Calculations on the reactant complex of the gas-phase protolysis Ir(acac)(cod) + HCl → Ir(cod)Cl + Hacac (singlet; Hacac: acetylacetone (enol), acac: acetylacetonate, cod: 1,5-cyclooctadiene) with r2SCAN-D4//ωB97X-D3(BJ) (remark: not checked against measurements) yield an enthalpy change from the free reactants at 298 K of -46.0 kJ/mol. Calculations on the gas-phase reaction La(NHMe)3 → LaH(NHMe)2 + HN=CH2 with transition-state theory on PBE0-D3(BJ) (remark: not checked against measurements; the saddle lies below the separated products) yield a log10 of the high-pressure-limit rate constant in s⁻¹ at 200 °C of -5.1, a log10 of the high-pressure-limit rate constant in s⁻¹ at 300 °C of -0.9 and a log10 of the high-pressure-limit rate constant in s⁻¹ at 400 °C of 2.0. Calculations on a surface Ge atom (bonded to 3 Ge, and to N of the adsorbate; 0.4 Å below the adsorbate-free surface's top heavy atom) beside the adsorbed product of the step SiMe3(NMe2) → SiMe3* + NMe2* on pristine p(2×2)-reconstructed Ge(100) with buckled dimers (coverage 0.78 per nm²) with PBEsol ΔSCF on r2SCAN+rVV10 geometries (remark: its lab check passed, but had no case like this; a 3p hole stands in for the 3d one; the product may have lower forms) yield a Ge 3d5/2 core ionization energy (relative to the vacuum level of the surface with no adsorbate, calibrated using one experimental peak) of 33.96 eV and a Ge 3d5/2 binding energy shift relative to the substrate peak of 0.14 eV. With HISS, we obtain for a vacancy of O next to interstitial H in InGaZnO4 in P2/m (with its cations ordered, on the O site with 1 Ga + 3 In neighbours at a mean 2.15 Å, net spin 0 μB at charge +3 and 1 μB at charge +2, in a metastable form at charge +2) (remark: one charge is never the lowest (negative U); the pair isn't bound at some charges; an unsure charge correction; from an extrapolated curve; such barriers missed their lab check, and real ones can be far lower) a classical electron capture barrier at charge +3 from the configuration coordinate diagram of 0.01 eV, a ΔE_b for e⁻ capture (Marcus), initial charge state +3 of 0.02 eV and a non-radiative hole-capture barrier by Marcus theory, starting from charge state +2 of 1.36 eV.